First-principles data

CsHS2O7 in No. 2, P_O defect (site 7 of 7), 1 out of 28 by DFT (PBEsol) => total spin moment ms of the cell 1 μB, highest spin magnetic moment among all atomic sites 0.431 μB
YPt4Ge(001) slab in No. 51, thickness t = 20.5 Å by r2SCAN meta-GGA => near-Fermi-level density of states (DOS, window half-width ≈ 0.2 eV) 0.340 states/eV per atom
Al6S2OSe6 in No. 44 by HSE06 hybrid DFT => calculated Eg 3.84 eV
CaSb2F12 in No. 2 by r²SCAN+D3(BJ) => calculated Eg 5.99 eV